Compound, System, Method, d(Sr-N) to the leaving ligand in the reactant [angstrom], d(Sr-O) to the leaving ligand in the reactant [angstrom], Cumulative Wiberg-Mayer bond order of the leaving ligand to the remaining fragment, QTAIM charge of the leaving ligand in the reactant [e], non-ZPE-corrected dissociation energy to fragments in their unrelaxed geometries [kJ/mol]
gas-phase reaction Sr(acnac)2 → Sr(acnac) + acnac, acnac: 4-methylamino-3-penten-2-onato, PBE0-D3(BJ), 2.500, 2.347, 0.31, -0.83, 484